Simulation summary

Formula & Case & Theory & Remark & Reactive adsorption energy from the gas (negative if exothermic) [eV] \\
\hline
H2 adsorbed on bare TiN(111), ending in Ti & coverage 1.08 per nm², reacted: split into 2 × H (on Ti), 1 H-H bond opened & r2SCAN+rVV10 & this method missed its lab check; the slab's magnetism is unchecked; the slab's magnetism is probably much exaggerated; other products may be lower & -2.75 \\
H2 adsorbed on bare rutile SnO2(110) & coverage 0.78 per nm², reacted: split into H (on O) and H (on Sn), 1 H-H bond opened & rev-vdW-DF2//r2SCAN+rVV10 & depends on the slab's thickness; other products may be lower & -1.06 \\
SiH₃(NiPr₂) adsorbed on Ge(100)-(2×1) with one OH and one H per dimer, all OH on the same side of the row & coverage 0.78 per nm², reacted: split into SiC6H17NO (with OH from the surface, unbound) and H (on Ge), 1 Si-H bond opened & RPBE-D3//r2SCAN+rVV10 & not checked against measurements; other products may be lower & -1.35 \\
SiH2(NEt2)2 adsorbed on W(110), with half a layer of O in threefold hollows (2×1) & coverage 0.59 per nm², reacted: split into SiC8H21N2 (on W) and H (on W), 1 Si-H bond opened & rev-vdW-DF2 & not checked against measurements; other products may be lower & -1.93 \\